Calculated properties

1T-SnSe2, 2D sheet, 5 monolayers by vdW-DF-cx => electron affinity (EA) 5.45 eV [observed: SnSe2 (P-3m1): electron affinity 5.18 eV (n-type)]